{"compound": "Hf2TaNb3N6", "space_group": "P3m1", "system": "point defect Pb_Hf (site 1 of 2), on 1 of 8 sublattice sites", "method": "BEEF-vdW", "remark": "doubtful: the average over energy may be far from the value at the Fermi level itself, and can even change the other way", "DOS near E_F (about ±0.4 eV) [states/eV per atom]": 0.296}
{"compound": "Ta2TiMo5", "space_group": "Fmmm", "method": "TM", "DOS near E_F (about ±0.4 eV) [states/eV per atom]": 0.787}
{"compound": "HfTiNb4Ga6", "space_group": "C2/m", "method": "WC", "DOS near E_F (about ±0.4 eV) [states/eV per atom]": 0.489}
{"compound": "SrLa2Ni9", "space_group": "R-3m", "method": "GGA-PBEsol", "DOS near E_F (about ±0.4 eV) [states/eV per atom]": 0.951, "spin polarization around the Fermi energy [%]": -14.34, "largest atomic spin magnetic moment [Bohr magnetons]": 0.216}